Calculated properties

When Co5Al3 in P3m1 is calculated with EAM (force field) (remark: doubtful: it relaxed to a cell whose proportions differ from the given one's by over 8%), the atomic volume is 13 Å3/atom. We ran SCAN+rVV10 on orthorhombic CdSnO₂ in Pmm2 and found that its electron effective mass is 0.25 m₀. We ran DD-RSH-CAM on trigonal MgSnZn₄O₆ in P3 and found that its calculated minimum vertical band gap is 3.682 eV. When orthorhombic AlB₃N₂As₂ in Pmm2 is calculated with GW (G₀W₀@r2SCAN), the calculated E_gap is 0.3 eV. We ran r2SCAN+D3(BJ) on tetragonal SrCuSeF in P4/nmm (on the lattice of SrCuSF) and found that its electron effective mass is 0.32 m₀. We ran HSE06 on InGaCdO4 in R3m and found that its calculated minimum vertical band gap is 2.259 eV. When rhombohedral In₂Ga₅PBi₆ in R3m is calculated with r2SCAN, the formation enthalpy is 0.0 eV per atom. When hexagonal Ti₅Ta in P6̄2m (+2.4% uniaxial strain along [0001]) is calculated with r2SCAN, the mean density of states in a window of roughly ±0.2 eV centred on E_F is 1.376 states/eV per atom, the total energy per atom referenced to zero strain is 5.573 meV/atom and the applied uniaxial stress (σ > 0 for tension) is 3.975 GPa.